compound & symmetry & system & theory & remark & result \\
\hline
AgP$_2$BiS$_6$ & #2 & Cl-on-S substitution (site 2 of 6), substituted fraction x = 1/24 & LDA & doubtful: it includes the strain energy of another functional's geometry & substitution energy E$_{sub}$ 0.47 eV \\
FeAlSi & #107 & neutral Si vacancy, 27-atom host supercell & HSE & - & density of electronic states g(E) within roughly 0.4 eV on either side of the Fermi level 0.103 states/eV per atom; spin polarization around the Fermi energy 63.23 %; total magnetization of the cell 5 μ_B; highest spin moment of any atom 1.454 μ_B \\
HfIrCoIn & #216 & - & HSE & doubtful: it includes the strain energy of another functional's geometry & heat of formation -0.70 eV/atom \\
Zr$_5$Te$_4$ & #87 & B-on-Te substitution, substituted fraction x = 1/12 & vdW-DF-C09 & doubtful: it includes the strain energy of another functional's geometry & substitution energy E$_{sub}$ 2.92 eV \\